DFT results

Formula; System; Theory; Remark; d_min(Mo–Mo) [Å]; Longest Mo–Mo bond length [Å]; Shortest Mo(surface)–C(adsorbate) bond length [Å]; Longest Mo–C(ads) bond length [Å]; Surface–adsorbate Mo–W bond length [Å]
adsorbate-free Mo (110) facet; "surface Mo atom (bonded to 10 Mo, and to 2 C and W of the adsorbate; 0.1 Å above the adsorbate-free surface's top heavy atom) beside intact adsorbed W(CO)6, areal coverage of 0.89 per square nanometer"; r2SCAN+rVV10; partly dissociated, with a bond stretched by over 18%; 2.64; 3.31; 2.21; 2.26; 2.70